When TbDyAg2O4 [P-3m1] is calculated with DFT-HSE06 (remark: 4f levels left out), the calculated energy band gap is 3.78 eV.